Calculated properties

| crystal | symmetry | system | theory | remark | result |
|---|---|---|---|---|---|
| damiaoite (PtIn2) | - | orientation-averaged, single crystal, diffuse surface scattering (p = 0) | RPBE + a Boltzmann size-effect model | not checked against measurements; its bulk resistivity comes from a calculation that missed its lab check | resistivity at 295 K for a film thickness of 5 nm 16.1 μΩ·cm; resistivity at 295 K for a film thickness of 10 nm 11.7 μΩ·cm; resistivity at 295 K for a film thickness of 20 nm 9.32 μΩ·cm; resistivity at 295 K for a film thickness of 50 nm 7.85 μΩ·cm |
| beta-ZrSi | Cmcm | (011) top surface, current in that plane and perpendicular to [100], single crystal with fully diffuse surfaces | r2SCAN + a Boltzmann size-effect model | not checked against measurements; its bulk resistivity comes from a calculation that missed its lab check | resistivity at 295 K for a film thickness of 5 nm 35.3 μΩ·cm; resistivity at 295 K for a film thickness of 10 nm 25.0 μΩ·cm; resistivity at 295 K for a film thickness of 20 nm 19.3 μΩ·cm |